DFT results

* Ta(CH$_3$O)$_5$(NH$_3$) on N-terminated ε-TaN(10$\bar{1}$1): r2SCAN+rVV10//rev-vdW-DF2 (remark: the same calculation in rev-vdW-DF2 missed its lab check) reaction energy of formation from solid tantalum and the gases CH$_4$, H$_2$O, NH$_3$ and H$_2$ -3.26 eV
* C$_2$H$_6$ on the silanol-free α-quartz SiO$_2$(0001) surface terminated by Si–O–Si bridges, molecular adsorption, coverage 0.70 nm⁻²: HSE06-D3//r2SCAN+rVV10 (remark: not checked against measurements) adsorption energy E$_{ads}$ (negative = exothermic) -0.23 eV
* interstitial O in amorphous InGaZnO4, at a site where it rests at charge 0 as a peroxide ion, with O bonded to Ga at 1.85 Å, In at 2.28 Å, In at 2.29 Å, and O bonded to Zn at 1.96 Å, In at 2.22 Å: HSE06 (relaxed in HSE06) (remark: a learned potential made the glass; not checked against measurements, and a related check on crystals missed; the RPA puts such levels lower in energy; one site in one model) (−2/0) transition level below the conduction band 1.03 eV
* *SiCl$_3$CH$_2$CHCH$_2$ → *CH$_2$CHCH$_2$ + *SiCl$_3$ on the Si-terminated (111) facet of CoSi$_2$: rev-vdW-DF2 stretched C-Si bond length in the TS geometry (bond breaking) 2.15 angstrom, magnitude of the TS imaginary frequency with the slab atoms held fixed 113 1/cm, q$_{ads}$(TS), net Bader charge -0.63 e, ZPE correction to E$_a$,fwd -0.07 eV